DFT results

| compound | symmetry | case | theory | remark | result |
|---|---|---|---|---|---|
| triclinic GeH2TeO6 | P1 | (10-1) surface | r2SCAN+rVV10 | - | surface energy 0.69 J/m2 |
| beta-HgS | F-43m | H interstitial | a hydrogen-like model (on r2SCAN+rVV10's band mass) | a hydrogen-like estimate | deepest defect transition level, from the nearer of the VBM and CBM 0.00 eV; EC − ED 0.00 eV |